## ZrHfPb2O6 (I4mm, #107), pressure: 5 GPa
HSE06 results
calculated smallest direct gap: 3.675 eV

## Pb2SiSe4 (P21/c, #14), under uniaxial strain of +1% in the [001] direction
HSE06@PBE results
calculated smallest direct gap: 2.326 eV